crystal  space group  method  N(E_F) [per eV per atom]
titanium selenide (Ti5Se8)  #12  r²SCAN  0.40
VFe14Ga  Cmmm  r²SCAN  0.47
Ti2Ni2Cu intermetallic  #127  r²SCAN  0.80
Ca2Rh3PdSn4 intermetallic  #115  r²SCAN  0.67
Zr4C2BiS  #187  r²SCAN  0.31
niobium vanadium boride (Nb3VB7)  #63  r²SCAN  0.24
Mg8Ni2In3 intermetallic  #65  r²SCAN  0.37
calcium lanthanum phosphide (CaLa2P2)  #127  r2SCAN+rVV10  0.33